Compound; Symmetry; Case; Theory; Remark; Result
B₂Al₃N₃P₂; R3m, rhombohedral; -; SCAN; -; computed band gap E_g 0.00 eV
Pb2MgSTeSe; Cm; -; hybrid DFT (HSE06); -; computed E_g^dir 0.849 eV
Nb2Co2GeSi; Pmc21; -; rSCAN; doubtful: the average over energy may be far from the value at the Fermi level itself, and can even change the other way; density of states within about 0.4 eV of the Fermi energy 0.511 states/eV per atom
RaSrCaFeS₆; F4̄3m, cubic; -; hybrid DFT (HSE06); -; computed band gap E_g 0.00 eV
Sr₂CuCrO₃S; Pmmn, orthorhombic; parallel magnetic moments; PBEsol+U; -; largest atomic spin magnetic moment 2.345 Bohr magnetons
CrMoO₆; P4/mmm, tetragonal; -; revTPSS; doubtful: it includes the strain energy of another functional's geometry; ΔH_f -1.35 eV/atom
HfTi₂Cu₄Si₄; Imm2, orthorhombic; -1% isotropic strain within the (010) plane; DFT (r2SCAN); -; volume per atom 13.7 Å3/atom
Cd3Zn3S2Se4; Cm; -; DFT-PBEsol; -; electron band mass 0.09 m0
SrTa2Sb2O11; Cm; -; DFT-PBEsol; doubtful; m_h* (harmonic average over directions) 7.967 m0
LuCuP₂; P4/nmm, tetragonal; -; hybrid DFT (HSE06); without LO-TO splitting; highest Γ-point phonon frequency 312 1/cm
CuAuSn₆; R3̄, rhombohedral; -; SevenNet-0 (machine-learned potential); -; "c44 11.87 GPa; Poisson's ratio from the Hill-averaged bulk and shear moduli 0.414; longitudinal acoustic velocity (polycrystalline average) 2.953 km s⁻¹; transverse acoustic velocity v_T in polycrystalline form 1.130 km s⁻¹; Debye temperature from elastic wave velocities 130.4 K"
ScPt₅In₂; I4/mmm, tetragonal; -1.5% isotropic strain within the (001) plane; DFT (r2SCAN); -; "unit-cell parameter a 4.076 Å; c 15.92 Å; mass per unit volume 15.69 g cm⁻³; average nearest-neighbor distance 2.813 Å; shortest In–neighbor distance in the first coordination shell 2.802 Å; longest In–X distance (X = first-shell neighbor) 2.901 Å"
MgSnS₂; Pmm2, orthorhombic; -; DFT (r2SCAN); -; energy difference ΔE with respect to the Pmmm ordered configuration 2.209 meV/atom
N; P63/mmc; +2% biaxial strain in the (0001) plane, other dimensions held; r2SCAN+D3(BJ); -; "elastic strain energy -1.367 meV/atom; ⟨σ_∥⟩ (tension positive) 0.155 GPa"
GaAl₇P₂As₆; Pm, monoclinic; -1% isotropic strain within the (100) plane; PET-MAD-S 1.6+D3(BJ) (machine-learned potential); -; "elastic strain energy 1.751 meV/atom; ⟨σ_∥⟩ (tension positive) -1.315 GPa"
C₈H₃₂N₄O₁₆P₄; I4̄, tetragonal; at 2 GPa; rVV10; without LO-TO splitting; highest Γ-point phonon frequency 3297 1/cm
BaCrS2; P4/nmm; +1.5% biaxial strain in the (001) plane; DFT-PBEsol; -; magnetic moment 0.99 Bohr magnetons per atom
Ca₂HfTiO₆; I4/m, tetragonal; at 6 GPa; PBE0; -; computed E_g^dir 5.416 eV
Pd₅Ag₂Te; I4mm, tetragonal; -; SevenNet-0 (machine-learned potential); -; "G_Hill 19.80 GPa; polycrystalline Young's modulus (Hill) 56.08 GPa; c11 112.4 GPa; c12 107.9 GPa; c13 105.4 GPa; c33 163.8 GPa"
Nb₁₅Sn; Pm3̄m, cubic; -; SCAN; -; density of states within about 0.4 eV of the Fermi energy 1.094 states/eV per atom
CdTiO3; Pnma; -; DFT (LDA); doubtful: it includes the strain energy of another functional's geometry; E − E(Pna21) 0.12 meV/atom
L10 VRh; -; -; GW (G0W0 from PBEsol); -; computed band gap E_g 0.00 eV
Al4PAsSb2; Cm; -; DFT (r2SCAN); -; electron band mass 0.34 m0
NaTaO2; P63/mmc; -; r2SCAN0; -; volume per atom 10.7 Å3/atom
Sr₂ZrTiO₆; P4/mmm, tetragonal; at the lattice parameters of Ba₂ZrTiO₆; DFT-PBEsol; -; 50th-percentile optical transition energy 6.505 eV
Hf₄CB; I4₁md, tetragonal; -; DFT-PBEsol; -; lowest q = 0 optical phonon frequency ν_opt (minus sign if imaginary) 11.84 1/cm
NbMnFe; Imma; -; PET-OMat-S (machine-learned potential); -; lowest q = 0 optical phonon frequency ν_opt (minus sign if imaginary) 109.9 1/cm
Mo2Ru3; P3m1; at 4 GPa; DFT (r2SCAN); -; density of states within about 0.2 eV of the Fermi energy 0.869 states/eV per atom
Ba₃ZnP₂O; P4/mmm, tetragonal; -; B1WC; -; computed band gap E_g 1.30 eV
Sc₄TeS₂; Cmcm, orthorhombic; +1% isotropic strain within the (010) plane; DFT (r2SCAN); -; volume per atom 20.6 Å3/atom
Ge2Sn3S2Se8; P3m1; -; SevenNet-l3i5+D3(BJ) (machine-learned potential); -; ΔH_f -0.31 eV/atom
C₂₈H₁₆N₂; C2/c, monoclinic; [010], [001] shear strain component = +2.4%; HSE06+D3(BJ); -; "computed E_g^dir 2.226 eV; elastic strain energy 0.031 meV/atom; τ_shear 0.038 GPa"